Computed values

With DFT-HSE06, we obtain for a vacancy of Ge in diamond-cubic Ge [Fd-3m] (net spin 1 μB at charge -1 and 2 μB at charge -2, in a metastable form at charge -1) (remark: the spin is unsure; less sure for a partly filled level; depends on the cell's size; such values missed their lab check) a relaxation energy (charge -1, from the geometry of charge -2) of 0.02 eV, a Huang Rhys factor (charge -1, from the geometry of charge -2) of 1.7, an effective phonon energy (charge -1, along the -1/-2 configuration coordinate) of 12 meV, a relaxation energy (charge -2, from the geometry of charge -1) of 0.02 eV, a Huang Rhys factor (charge -2, from the geometry of charge -1) of 1.8 and an effective phonon energy (charge -2, along the -1/-2 configuration coordinate) of 12 meV. Calculations on Ga on W's site in free-standing monolayer 2H-WSe2 with dielectric-dependent range-separated hybrid r2SCAN (remark: such values missed their lab check) yield a transition level above valence band (+1/0) of 0.31 eV, a transition level below conduction band (+1/0) of 2.27 eV, a transition level relative to the vacuum level (+1/0) of -5.46 eV, a transition level above valence band (0/-1) of 1.44 eV, a transition level below conduction band (0/-1) of 1.14 eV and a transition level relative to the vacuum level (0/-1) of -4.33 eV. With optB88-vdW//rev-vdW-DF2, we obtain for H loss from CH$_{3}$C(CH)CH$_{2}$* to give CH$_{3}$C(CH)CH* and H* on the Si-terminated (10-11) facet of hexagonal-phase MoSi$_{2}$ (remark: the same calculation in rev-vdW-DF2 missed its lab check) an activation barrier from the adsorbed reactant of 0.69 eV. Calculations on a surface Hf atom (bonded to 6 O, and to Cl of the adsorbate; 3.1 Å below the adsorbate-free surface's top heavy atom) beside the adsorbed product of the step O-H* + HfCl4 → O-HfCl3* + HCl on a-HfO$_{2}$ functionalized with OH at 6.7 groups/nm² (adsorbed at an areal density of 0.84/nm²) with PBEsol ΔSCF on r2SCAN+rVV10 geometries (remark: its lab check passed, but had no case like this; one small patch, and a learned potential made the glass; its calibration, in a metal, may not carry over; the product may have lower forms; less sure for a transition metal in a compound) yield a core-level Hf 4f7/2 binding energy (from the vacuum level of the adsorbate-free surface, calibrated to one measured line) of 20.67 eV.